compound; method; remark; thermochemical threshold energy at 0 K [eV]
gas-phase dissociative ionization e⁻ + InCl2(SMe) → InCl(SMe)⁺ + Cl + 2 e⁻; PBE0-D3(BJ)//ωB97X-D3(BJ); not checked against measurements; 11.09
gas-phase dissociative ionization e⁻ + GeMe2(NMe2) → GeMe(NMe2)⁺ + CH3 + 2 e⁻; r2SCAN-D4//ωB97X-D3(BJ); not checked against measurements; 9.13
TaOBr + O⁻ channel of DEA to gaseous TaO2Br; PBE0-D3(BJ)//ωB97X-D3(BJ); "not checked against measurements; a ground state's spin is unsure"; 5.42
electron-induced heterolysis Bi(OH)3 → Bi(OH)2⁺ + OH⁻ in the gas phase; PBE0-D3(BJ)//ωB97X-D3(BJ); not checked against measurements; 9.22